Boltzmann equation in the hybrid HSE06 gives ilmenite-type manganese metastannate a κ_C/(κ_P + κ_C) at room temperature (phonon BTE, HSE06) of 3.94 % and a HSE06 average phonon linewidth-to-frequency ratio at room temperature of 2.1 %. Boltzmann equation in the hybrid HSE06 gives AgBTeS [Cc] a κ_C/(κ_P + κ_C) at room temperature (phonon BTE, HSE06) of 14.41 %, a HSE06 Boltzmann-transport lattice thermal conductivity anisotropy (highest/lowest direction) at room temperature of 1.86, a lowest directional lattice thermal conductivity at room temperature from the Boltzmann transport equation with HSE06 of 0.68 W/(m K), a mean relative phonon linewidth at room temperature (BTE, HSE06) of 5.29 % and a Tr(κ_ph)/3 at room temperature at the HSE06 level of 0.956 W/(m K). Boltzmann equation in the hybrid HSE06 gives tetragonal ordered Ga0.75Al0.25P [I-42m] a κ_C/(κ_P + κ_C) at room temperature (phonon BTE, HSE06) of 0.00 %, a HSE06 Boltzmann-transport lattice thermal conductivity anisotropy (highest/lowest direction) at room temperature of 1.01, a lowest directional lattice thermal conductivity at room temperature from the Boltzmann transport equation with HSE06 of 57.99 W/(m K), a mean relative phonon linewidth at room temperature (BTE, HSE06) of 0.60 % and a Tr(κ_ph)/3 at room temperature at the HSE06 level of 58.3 W/(m K). Boltzmann equation in the hybrid HSE06 predicts that rhombohedral Sc3CrO6 [R-3] has a κ_C/(κ_P + κ_C) at room temperature (phonon BTE, HSE06) of 3.87 % and a mean relative phonon linewidth at room temperature (BTE, HSE06) of 0.97 %. Boltzmann equation in the hybrid HSE06 predicts that rhombohedral HgGa4As4Se [R3m] has a κ_C/(κ_P + κ_C) at room temperature (phonon BTE, HSE06) of 1.94 %, a HSE06 Boltzmann-transport lattice thermal conductivity anisotropy (highest/lowest direction) at room temperature of 3.23, a lowest directional lattice thermal conductivity at room temperature from the Boltzmann transport equation with HSE06 of 2.31 W/(m K), a mean relative phonon linewidth at room temperature (BTE, HSE06) of 1.54 % and a Tr(κ_ph)/3 at room temperature at the HSE06 level of 5.74 W/(m K). Boltzmann equation in the hybrid HSE06 predicts that triclinic Na4SnO4 (sodium orthostannate) [P-1] has a κ_C/(κ_P + κ_C) at room temperature (phonon BTE, HSE06) of 16.00 %, a HSE06 Boltzmann-transport lattice thermal conductivity anisotropy (highest/lowest direction) at room temperature of 1.09, a HSE06 lattice thermal conductivity along the least conductive direction at room temperature of 2.80 W/(m K), a mean relative phonon linewidth at room temperature (BTE, HSE06) of 3.20 % and a HSE06-BTE ⟨κ_l⟩ at room temperature of 2.87 W/(m K). Boltzmann equation in the hybrid HSE06 predicts that ZnHfN2 [P3m1] has a κ_C/(κ_P + κ_C) at room temperature (phonon BTE, HSE06) of 2.04 %, a HSE06 Boltzmann-transport lattice thermal conductivity anisotropy (highest/lowest direction) at room temperature of 1.16, a lowest directional lattice thermal conductivity at room temperature from the Boltzmann transport equation with HSE06 of 9.11 W/(m K), a mean relative phonon linewidth at room temperature (BTE, HSE06) of 2.91 % and a Tr(κ_ph)/3 at room temperature at the HSE06 level of 10.1 W/(m K). Boltzmann equation in the hybrid HSE06 gives monoclinic HfVO4 [C2/m] a κ_C/(κ_P + κ_C) at room temperature (phonon BTE, HSE06) of 4.14 % and a mean relative phonon linewidth at room temperature (BTE, HSE06) of 2.12 %.